Calculated properties

1. m-ZrO₂, Hᵢ-v_O associate, charge -2, spin 1/2, on the O site with 4 Zr at a mean 2.21 Å, about C1 symmetry, nucleus: Zr with 6 O at 2.11 to 2.29 Å, with the most spin: HSE (remark: hardly checked against measurements for such a metal; much of the isotropic part may be the PAW potential's error; the isotropic part is numerically unsure by about 3 MHz; the orbital term is left out, and may be large; the isotropic part lacks core polarization) zirconium-91 principal hyperfine coupling (smallest in magnitude) 17.7 MHz, intermediate-magnitude principal value of the ⁹¹Zr hyperfine tensor 26.2 MHz, largest-magnitude principal value of the ⁹¹Zr hyperfine tensor 45.0 MHz